Calculated properties

Compound & Space group & Functional & Remark & Result \\
\hline
Na9ScMo6O24 & R-3 & DFT-r2SCAN & - & voltage to remove the most loosely bound sodium atom 5.07 V; volume occupied by the most loosely bound sodium atom -6.9 Å3; binding energy E_b of the least strongly bound sodium atom 5.07 eV; M_tot(cell with one Na atom removed) − M_tot(pristine cell) 1 Bohr magnetons \\
V4Ga2CN & P-3m1 & DFT-r2SCAN & - & enthalpy of formation -0.7 eV atom⁻¹ \\
spinel Ni2GeO4 & - & r²SCAN+U+rVV10 & - & rigidity modulus 92 GPa; E 240 GPa \\
Ca4AuZr3V8O32 & Cm & DFT-r2SCAN & the magnetic order is undecided & net magnetic moment μ 0.0 μB/atom \\